Calculated properties

Formula & Symmetry & Case & Theory & Remark & Result \\
\hline
SrLiIn2Sn & I4mm & - & r2SCAN meta-GGA & - & volume 27 Å³/atom \\
GaAlS2Te & #44 & superlattice with a 1 + 1 repeat & r2SCAN+rVV10 & - & mean electron effective mass 0.37 m_e \\
Sr4NiCo3 & Pmm2 & - & DFT (PBEsol) & - & density of states within about 0.4 eV of the Fermi level 1.083 states/eV per atom; spin polarisation near the Fermi level -43.01 %; largest spin moment on one atom 0.923 μB \\
Sn6TeSe & #47 & superlattice with a 1 + 1 repeat & rMS-RPBEl & - & volume 29 Å³/atom \\
BaPtGaSn2 & I4mm & - & OFR2 & doubtful: it includes the strain energy of another functional's geometry & formation energy -0.7 eV/atom \\
RbScSeS & Pm & 1 + 1 superlattice & HSE06 hybrid DFT & - & mean distance from S to its 3 nearest neighbours 2.640 Å; mean distance from Se to its 3 nearest neighbours 2.723 Å \\
CuZrSiP & #129 & - & r2SCAN meta-GGA & - & formation energy -0.8 eV/atom \\
Zr4RuRh3 & Amm2 & - & MS0 & doubtful: it includes the strain energy of another functional's geometry & formation energy -0.8 eV/atom \\
Pd5Ru & Cmmm & - & SevenNet-0 (machine-learned potential) & - & shear modulus (Hill average) 43.56 GPa; Young's modulus (Hill average) 121.1 GPa; highest zone-centre vibration of the computed cell 184.4 cm⁻¹; Poisson's ratio (Hill average) 0.390; longitudinal speed of sound in a polycrystal 4.589 km/s; transverse speed of sound in a polycrystal 1.947 km/s \\
SbGaSe2Te & #160 & - & B3LYP & - & computed band gap 0.6 eV \\
Rh-Au-Cd compound RhAuCd4 & #123 & - & DFT-LDA & - & density of states within about 0.4 eV of the Fermi level 0.352 states/eV per atom \\
gallium(II) selenide & - & free-standing 2D crystal & r2SCAN+D4 & - & electron affinity 3.6 eV \\
LiTlBr2Cl2 & Cm & 1 + 1 superlattice & rev-vdW-DF2 & - & density 4.671 g/cm³; mean distance to the nearest neighbour 2.591 Å; lattice constant a 13.55 Å; lattice constant b 3.968 Å; lattice constant c 6.573 Å; β of the conventional cell 117.2 ° \\
TiNbMoRu4Ag & P4mm & 2 + 2 superlattice & PET-MAD-S 1.6 (machine-learned potential) & - & bulk modulus 198 GPa \\
ScTiAu2 & Pmm2 & 1 + 1 superlattice & SevenNet-l3i5 (machine-learned potential) & - & elastic Debye temperature 189.6 K \\
Ca-Ni-Co compound Ca4NiCo3 & #25 & - & DFT (PBEsol) & - & density of states within about 0.4 eV of the Fermi level 1.014 states/eV per atom; spin polarisation near the Fermi level -41.26 %; largest spin moment on one atom 0.936 μB \\
CuGeAsS & #160 & - & r2SCAN meta-GGA & - & lattice constant a 3.843 Å; lattice constant c 18.81 Å; density 5.035 g/cm³; mean distance to the nearest neighbour 2.282 Å; mean distance from Ge to its 4 nearest neighbours 2.405 Å \\
Ba2ZnHgO4 & P2/m & 1 + 1 superlattice & SevenNet-l3i5 (machine-learned potential) & - & volume 24 Å³/atom \\
PdPtNi2Ge2 (palladium platinum nickel germanide) & #11 & superlattice with a 2 + 2 repeat & r2SCAN meta-GGA & - & volume 14 Å³/atom \\
La4MgAgPb2 & P4/mmm & 1 + 1 superlattice & HSE06 hybrid DFT & - & computed band gap 0.0 eV \\
Ti-Zn compound Ti3Zn & #221 & - & MACE-MPA-0 (machine-learned potential) & - & formation energy -0.1 eV/atom \\
Ag2AuSn & P3m1 & - & TPSS & - & formation energy 0.0 eV/atom \\
Ti2AgAu & Pmm2 & 3 + 3 superlattice & HSE06 hybrid DFT & - & net magnetic moment 0.7 μB/atom \\
SrH2S2 & - & free-standing 2D crystal & r2SCAN+D3(BJ) & - & electron affinity 1.0 eV \\